diamond (carbon), interstitial C, net spin moment: 1 μB for charge -1, 0 μB for charge -2, metastable defect configuration for charge -1 by HSE06 (remark: such values missed their lab check) → energy released on relaxing charge state -1 from the equilibrium geometry of charge state -2 to its own 0.07 eV, Huang-Rhys parameter for charge state -1, from the relaxed geometry of charge state -2 0.85, effective phonon energy at charge -1, -1/-2 configuration coordinate 88 meV, energy released on relaxing charge state -2 from the equilibrium geometry of charge state -1 to its own 0.07 eV, Huang-Rhys parameter for charge state -2, from the relaxed geometry of charge state -1 0.83, effective phonon energy at charge -2, -1/-2 configuration coordinate 88 meV
bare α-Al2O3(0001), ordered monolayer of the thiol C18H38S (R-SH → RS* + H*, R = octadecyl, H* on a surface anion), 2.56 molecules per nm², 1 per cell by optB88-vdW on rev-vdW-DF2 geometries (remark: not checked against measurements) → reaction energy per molecule relative to the uncoated surface and gas-phase molecules (negative = favorable) -3.52 eV
a-SiOₓ, x = 1.75, with a single La interstitial, E<sub>F</sub> halfway between the valence and conduction band edges by r2SCAN (remark: not checked against measurements; the glass is a bond-switching model) → lowest-energy charge state 1 e
short-circuited capacitor of tetragonal P4mm PbZr<sub>0.5</sub>Ti<sub>0.5</sub>O<sub>3</sub>(001) with Co-terminated CoAl(001) electrodes, 17 cation planes thick, ending in PbO, ordered alloy, CsCl-type CoAl strained to fit the film, abrupt single-domain model by PBEsol on r²SCAN+rVV10 geometries (remark: not checked against measurements; sensitive to spin) → out-of-plane electric field in the film (negative when opposite to the polarization) -2.2 MV/cm
gallium mononitride, Fe-for-Ga substitution next to a Li-for-Ga substitution, charge +1, spin 3, about Cs symmetry, nucleus: Li with 4 N at 1.97 to 2.20 Å, part of the defect, 3.09 Å from the atom with the most spin by HSE06 (remark: may be spin-contaminated) → contact hyperfine coupling to the lithium-7 nucleus 1.07 MHz, anisotropic ⁷Li hyperfine constant b (A∥ = a + 2b) -0.41 MHz, e²qQ/h for ⁷Li 0.27 MHz, EFG asymmetry parameter η 0.37, Voronoi spin population of the atom 0.066 electrons, s-orbital spin population in the atom's PAW sphere 0.001 electrons
monoclinic zirconium(IV) oxide, C-for-O substitution next to a Ga-for-Zr substitution, charge +3, at a 3-fold site of O, C1 symmetry, local vibrational mode: the 3rd highest of 3, mainly a stretch of Ga-C by HSE06 at r²SCAN's lattice (remark: its lab check passed, but had no case like this; may lie within the host's longitudinal optical band) → harmonic frequency ω 838 cm^-1
bare Ir(111), band of the twist of CH2 bonded to two C (mixed with the wag of CH2 bonded to C and Ir; the higher in wavenumber of 2 such; one mode per cell) at the reacting site after the step Ru(EtCp)2 → C14H17Ru* + H* (Ru(EtCp)2 dissociates at a C-H bond of an ethyl's CH3), 1.0 nm² cell by rev-vdW-DF2 (remark: not checked against measurements; the product may have lower forms) → per-cell infrared absorption intensity for light polarized normal to the surface 0.6 km/mol
antimony-doped TiO<sub>2</sub> (anatase) with titanium vacancies (Ti sites per 16 f.u.: 4 substituted, 1 empty), most stable arrangement identified, cell fully relaxed at 0 GPa by PBEsol (remark: the same calculation in r2SCAN+rVV10 missed its lab check; the rutile cell can't hold a distortion that may lower it; these methods wrongly put other TiO2 phases below rutile) → ΔE<sub>tot</sub> w.r.t. the rutile-type phase 48.1 meV per formula unit
4H-carborundum [P6<sub>3</sub>mc], Al-for-Si substitution next to a Si-on-C antisite, on the quasi-cubic site of C and the quasi-cubic site of Si, net spin 1 μB at charge 0 and 0 μB at charge -1 by HISS (remark: the pair isn't bound at some charges; this method missed its lab check) → charge-state transition level (-/0) referenced to the VBM 1.72 eV, charge-state transition level (-/0) under the CBM 1.96 eV
α-quartz silicon(IV) oxide [P3<sub>2</sub>21], C-for-O substitution next to the Li interstitial, net spin moment: 2 μB for charge +1, 1 μB for charge 0, metastable defect configuration for charge 0 by DD-r²SCAN (remark: the pair isn't bound at some charges) → mass-weighted displacement ΔQ between charge states +1 and 0 1.80 amu^½ Å, maximum displacement of any atom between the q = +1 and q = 0 geometries 0.21 angstrom
aluminium nitride, Zr-for-Al substitution next to an Al vacancy, charge -1, spin 1/2, about C1 symmetry, nucleus: Al with 4 N at 1.87 to 1.89 Å, 1.87 Å from the atom with the most spin by HSE06 (remark: the isotropic part lacks core polarization) → ²⁷Al principal hyperfine constant A<sub>ii</sub> (smallest in magnitude) -26.9 MHz, intermediate-magnitude principal component of A(²⁷Al) -30.5 MHz, largest-magnitude principal component of A(²⁷Al) -31.2 MHz
O vacancy near the interface of orthorhombic Hf<sub>0.5</sub>Zr<sub>0.5</sub>O<sub>2</sub>(100) on amorphous Al<sub>2</sub>O<sub>3</sub>, 2.1 Å into the orthorhombic Hf0.5Zr0.5O2 from interface 1, total charge +1, reaction: H in the O vacancy → the vacancy + H on a nearby anion by r2SCAN (remark: one path at one site in one model; the end is hardly a minimum; not checked against measurements) → reverse barrier 0.02 eV, reaction energy, ΔE 3.03 eV